Computed values

formula & case & theory & remark & log10(θ) at adsorption-desorption equilibrium for the intact molecule, 250 °C, reactions ignored \\
\hline
amorphous SiO2 with 4.1 OH per nm² & bis(dimethylamino)dimethylsilane adsorbed, 1.45 nm² cell, gas at 10 Pa & transition-state theory on optB88-vdW//r²SCAN+rVV10 & not checked against measurements; one patch of a glass that a learned potential made; the slab has a lower form & -2.8 \\